Simulation summary

- CaNi2O4 in P2_1/m, #11, (010) facet: DFT-r2SCAN VBM depth below vacuum 4.7 eV
- Li2LaAlS4 in I-42m, #121: DFT (LDA) TDDFT reflectance at 58.4 nm 6.3 %, TDDFT reflectance at 30.4 nm 0.33 %, attenuation length at a wavelength of 58.4 nm from time-dependent DFT 15.5 nm, attenuation length at a wavelength of 30.4 nm from time-dependent DFT 117.4 nm
- IrGaGe in P4mm, #99: DFT-r2SCAN bulk elastic modulus 147 GPa
- dinickel trioxide (Ni2O3) in R-3, #148: r²SCAN+U calculated density 6.04 g/cm^3, formation energy with respect to competing phases 41 meV/atom; vs measured: Ni2O3 (phase not stated): density 4.83 g/cm³
- Ge3SiTe6 in P1: derived from AMSET without the carriers' screening of phonons (r²SCAN's bands fitted to HSE06's, with spin-orbit coupling), and from the phonons' Boltzmann equation (r²SCAN+rVV10) figure of merit zT at 600 K and optimal electron doping, with κ_l scaled from its 300 K value 0.77
- Ga6ON5 in P3m1, #156: DFT-r2SCAN E_form -0.8 eV per atom
- BePtO3 in R-3c, temperature: 300: DFT-r2SCAN lattice contribution to the c-axis thermal conductivity at 300 K from Boltzmann transport theory at the r2SCAN level 29.31 W/m-K
- HfTiN2 in R-3m, #166: DFT-r2SCAN rigidity modulus 178 GPa, Young's modulus E 439 GPa